{"formula": "rhombohedral LaAlO3", "sg": "R-3c", "case": "N on O's site next to N on O's site", "xc": "HSE06 hybrid DFT", "remark": "shallow levels aren't counted", "highest stable charge [e]": 4, "lowest stable charge [e]": -2}
{"formula": "hexagonal germanium(IV) oxide", "case": "(Vac_O–Vac_O) defect complex", "xc": "HSE06 hybrid DFT", "remark": "v_O–v_O(+4) may not be converged; shallow levels aren't counted", "highest stable charge [e]": 4}